Calculated properties

Calculations on the etch step (*N)3SiF + HF(g) + NH3(g) → (*N)2SiF2 + *NH + NH3(g) (HF breaking the Si-N back bond, with NH3 as the proton's relay) on β-Si3N4(10-10) with a mixed termination of 4.5 NH2 nm⁻² and 4.5 NH nm⁻² (in-plane cell area of 1.32 nm²) with HSE06-D3(BJ)//r2SCAN+rVV10 with a ωB97M-V cluster correction (remark: not checked against measurements) yield a co-adsorption energy of both molecules before reaction (negative if bound) of -1.30 eV, a reaction energy (from the separated reactants to the separated products) of -0.28 eV and a reaction energy (from the separated reactants to the adsorbed products, before desorption) of -0.73 eV.
With RPBE//r2SCAN+rVV10, we obtain for the reaction O-H* + Si2Cl6 + NH3 → O-Si(SiCl3)Cl2* + NH3·HCl (first ligand exchange; SiCl3 = trichlorosilyl) on hydroxylated α-cristobalite SiO2(101) (single silanols, 4.9 OH/nm²) (simulation cell of area 1.63 nm²) (remark: not checked against measurements) a co-adsorption energy of both molecules before reaction (negative if bound) of 0.05 eV.